Calculated properties

Compound; Symmetry; System; Functional; Remark; Result
bixbyite In2O3; Ia-3; Ga–Si defect pair (GaIn–SiIn), charge +1, on the In site with 6 O at 2.13 to 2.23 Å, atom: Ga with 5 O at 1.91 to 2.18 Å, part of the defect; r2SCAN ΔSCF; such values missed their lab check, which had only other elements; "core-level Ga 2p binding-energy shift (relative to Ga on In's site at charge 0) 0.27 eV; initial-state part of the Ga 2p shift (relative to Ga on In's site at charge 0) 0.27 eV; final-state (screening) part of the Ga 2p shift (relative to Ga on In's site at charge 0) 0.00 eV"
Ta2N; P-31m; diffusion of interstitial P, kick-out configuration with P in place of N at the energy minimum, transport in the fastest direction, lying within the (001) plane; r2SCAN + harmonic transition-state theory; "not checked against measurements; the lowest interstitial has a host atom off its site, which may take a high barrier to reach; in the undisturbed crystal it would dissolve less, bind to vacancies more strongly and perhaps move faster; one saddle of the network is mostly a move of host atoms, with an assumed prefactor; reaching this path from the most stable site may cost more"; "log10 of the diffusivity in m²/s (100 °C) -42.1; log10 of the diffusivity in m²/s (400 °C) -26.3; log10 of the diffusivity in m²/s (800 °C) -19.0; activation energy of diffusion (Arrhenius slope at 400 °C) 2.62 eV; log10 of the diffusion prefactor D0 in m²/s (400 °C) -6.7"
4H-SiC; -; Mg–S defect pair (MgSi–SC), 4H polytype, charge +1, spin 1/2, on the quasi-cubic site of C and the quasi-cubic site of Si, about C1 symmetry, nucleus: C with 3 Si at 1.85 to 1.87 Å and 1 Mg at 2.10 Å, with the most spin; r2SCAN on HSE06 geometries; in a test radical the isotropic part was over 25% off the all-electron value; "isotropic ¹³C hyperfine coupling a 61.6 MHz; axial ¹³C hyperfine coupling b (A∥ = a + 2b) 40.1 MHz"
Ni monomer on Al(110); -; -; r2SCAN+rVV10; the adatom is metastable, as it's lower once it enters or rearranges the surface; "distance to the nearest Al atom (at its lowest site) 2.27 Å; height above the clean surface's outermost atom (at its lowest site) 0.75 Å; Bader charge (at its lowest site) -2.39 e; magnitude of its Hirshfeld spin moment (at its lowest site) 0.00 μB"
titanium at the (001) twist boundary (Σ5) of fcc iridium; -; substituted for Ir, areal solute concentration 2.71 atoms/nm²; LAK + Landauer transport; "the same calculation in r2SCAN missed its lab check on pure metals' clean boundaries; may not be converged"; "specific resistance added to the clean boundary's 0.173 fΩ m²; specific resistance 0.797 fΩ m²; mean electron reflection probability 61.3 %; Landauer conductance per area 0.7700 ×10¹⁵ S/m²"
Ta diffusion along the Σ9 (221)[1-10] symmetric tilt grain boundary in fcc Rh; -; -; RPBE; the same calculation in r2SCAN missed its lab check; segregation energy from its most stable site in bulk Rh (negative if bound) -0.19 eV
W(CH3)F5···In(CH3)2F product complex formed by gas-phase ligand exchange between WF6 and In(CH3)3; -; spin multiplicity 1; PW6B95-D3(BJ)//ωB97X-D3(BJ); not checked against measurements; enthalpy at 298 K relative to the separated reactants -88.2 kJ/mol
formation of [RhCl4(H2O)2]⁻ from [RhCl3(H2O)3] and Cl⁻ in water with release of H2O; -; -; ωB97M-V/SMD//B3LYP-D4 with 12 explicit outer waters; "this method missed its lab check; the method's mean absolute error on like measurements is 2.5 log units"; "log10 of the binding constant at 25 °C -2.4; standard Gibbs energy of reaction at 25 °C 13.6 kJ/mol"
reaction SiH2Cl2* → SiHCl2* + H* on Si-terminated CoSi2(111) precovered with 2.7 Me-amd per nm²; -; 1.49 nm² cell, Me-amd: N,N'-dimethylacetamidinate; r2SCAN+rVV10//rev-vdW-DF2; "the same calculation in rev-vdW-DF2 missed its lab check on clean surfaces' barriers; the layer has a lower arrangement that the search missed; any barrier to entering the layer is left out"; energy of the transition state relative to the gas-phase reactant -0.41 eV
initially bare Si(111), with adatoms and rest atoms (2×2), after adsorbing 5.2 Br per nm²; -; reaction HBr(g) → Br(surface) + 1/2 H2(g), 1.53 nm² cell; HSE06//r2SCAN+rVV10; "r2SCAN+rVV10 missed its lab check on metals; a rebuilt layer, which a real surface needn't reach"; mean reaction energy (from zero up to this coverage) -1.67 eV
bulk ScF3; Pm-3m; etch reaction ScF3(s) + 2 CH3COOH(g) → ScF(CH3COO)2(g) + 2 HF(g); ωB97M-V//r2SCAN+rVV10; only r2SCAN+rVV10 has a lab check's verdict; overall reaction energy per atom removed 3.16 eV
a-In-Ga-O (cation ratio In:Ga = 1:5); -; "O atom (bonded to 3 Ga; to 1 In and 3 Ga without the defect; 2.58 Å from the defect) at interstitial H (charge -1; as a hydroxyl; nearest metals Ga at 2.3 Å, Ga at 2.6 Å, In at 2.7 Å, Ga at 2.8 Å and Ga at 3.1 Å)"; HSE06 on r2SCAN geometries; "such values missed their lab check; a learned potential made the glass; metals trap two of the electrons, and in HSE06 such forms are almost never as stable as charge +1"; quadrupole coupling C_Q of ¹⁷O 5.09 MHz
In-Ga-Zn oxide (amorphous, 1:3:2 metal atomic ratio); -; "Zn atom (bonded to 5 O; 2.50 Å from the defect) at an O vacancy holding two H (charge +2; as one H on metal and a hydroxyl; the missing O was bonded to 2 Ga and 2 Zn; nearest metals Zn at 1.5 Å, Ga at 1.9 Å, Zn at 2.2 Å, Ga at 2.3 Å and Ga at 3.3 Å)"; DFT (r2SCAN); "such values missed their lab check; a learned potential made the glass"; "quadrupole coupling C_Q of ⁶⁷Zn -14.9 MHz; field-gradient asymmetry η 0.76"
bare β-Si3N4 (0001) surface; -; "N atom (bonded to H, C and Si, and to Si of the surface; donating an H bond to N; N-C 1.56 Å, N-Si 1.93 Å, N-surface Si 1.86 Å) of intact adsorbed SiH2(NHtBu)2, adsorption density 0.67 nm⁻²"; PBEsol ΔSCF on r2SCAN+rVV10 geometries; "its lab check passed, but had no case like this; the surface is metastable, as it has a lower form; partly dissociated, with a bond stretched by over 18%; at best metastable, as a reacted form is lower"; "core-level N 1s binding energy (from the vacuum level of the adsorbate-free surface, calibrated to one measured line) 404.78 eV; core-level N 1s binding-energy shift (relative to the substrate's own line) 1.97 eV"
aqueous cleavage of the Al-O bond of Al(OH)2(H2O)-OSi(OH)3 (a cluster model of a silicate of Al) by acetic acid; -; with 3 extra explicit water molecules and 1 M etchant, route where the new group first attaches to the metal; r2SCAN-D4/SMD//B3LYP-D4; "this method missed its lab check; includes the metal's uptake of water; the metal may hold too few waters; forms with a further bridge, which can be much lower, were left out"; Gibbs energy of the product complex relative to the separated reactants (25 °C) -17.4 kJ/mol
hydroxylated MgO(111), with 13.1 bridging OH per nm²; -; reaction O-H* + ZnEt2 → O-ZnEt* + C2H6 (first ligand exchange), 0.91 nm² surface cell; transition-state theory on rev-vdW-DF2//r2SCAN+rVV10; r2SCAN+rVV10 missed its lab check on barriers; "log10 of the rate constant of crossing the barrier in s⁻¹ (from the adsorbed state, 100 °C) 4.2; log10 of the rate constant of crossing the barrier in s⁻¹ (from the adsorbed state, 200 °C) 6.0; log10 of the rate constant of crossing the barrier in s⁻¹ (from the adsorbed state, 300 °C) 7.2; log10 of the rate constant of crossing the barrier in s⁻¹ (from the adsorbed state, 400 °C) 8.0"